Computed values

* tetragonal BaScSi (P4/nmm, tetragonal): DFT (r2SCAN) Drude plasma frequency 2.07 eV, rms band velocity at the Fermi level 3.34 ×10⁵ m/s, resistivity–mean free path product (ρλ) 39.5 ×10⁻¹⁶ Ω m², lowest free-carrier plasma energy 2.02 eV, ω_p,max 2.09 eV, figure of merit ρλ along the optimal transport axis 39.5 ×10⁻¹⁶ Ω m²
* monoclinic Ca2BiInO6 (P21/c, monoclinic): DFT (r2SCAN) DOS effective mass m_d* of the conduction band 0.51 m₀, conduction-band effective DOS at 300 K 9.2e+18 per cm³, energy of the next conduction band above the lowest one 1.42 eV, effective mass (holes) 3.3 m₀, m_h* (DOS) 8.4 m₀, effective density of states for holes at T = 300 K 6.1e+20 per cm³
* portlandite Ca(OH)2: r²SCAN+rVV10 shifted to the HSE06 gap real part of the refractive index at 589 nm with the electric field perpendicular to c 1.61, index of refraction along c at a wavelength of 589 nm 1.59 [experiment: refractive index = 1.574 (hexagonal, at 589 nm, in the basal plane, 298 K), refractive index = 1.545 (hexagonal, at 589 nm, along c, 298 K)]
* K2AuO2 (I4/mmm): DFT (r2SCAN) in-plane (ab) electron effective mass 5.6 m₀